DFT results

formula & space group & method & result \\
\hline
RbAuBr₆ & P-1, No. 2 & r2SCAN+rVV10 & hole effective mass at 17° from the b axis 1.5 m_0; effective mass of holes at 21° to the bc-plane normal 1.8 m_0; hole band mass in a direction inclined at 21° to [001] 4.2 m_0 \\
CsCuNiCl₆ & C2, No. 5 & r2SCAN+U+rVV10 & m_h at 2° to [100] 5.6 m_0; hole mass along the b-axis 10 m_0 \\
Na₂CeMnCl₈ & P2/m, No. 10 & r2SCAN+U+rVV10 & m_h* along [101] 1.3 m_0; hole mass along the b-axis 4.1 m_0 \\
AgAsS3 & Pnma & r2SCAN+rVV10 & hole mass along the b-axis 0.47 m_0; hole effective mass along the a axis 2.2 m_0; m_h* (∥ c) 3.0 m_0 \\
ordered Cs₀.₅Na₀.₅ClO₄ & R-3m, No. 166 & r2SCAN meta-GGA & m_h (∥ ab) 10 m_0; m_h* (∥ c) 15 m_0 \\
BaCuSbSe₃ & P2₁/m, No. 11 & r2SCAN+rVV10 & hole mass along the b-axis 0.49 m_0; m_h at 6° to [100] 25 m_0 \\
LiUI₆ & C2, No. 5 & r2SCAN+rVV10 & hole mass along the b-axis 0.72 m_0; effective hole mass 10° away from the [101] direction 1.1 m_0; effective hole mass 9° away from the [10−1] direction 7.8 m_0 \\
C₁₀H₁₂BrNO₂ & P2₁, No. 4 & r2SCAN+rVV10 & hole effective mass along the a axis 4.3 m_0 \\